According to r2SCAN, Mg2Rh5BeB2 (space group P4/mbm) has an enthalpy of formation of -0.64 eV per atom.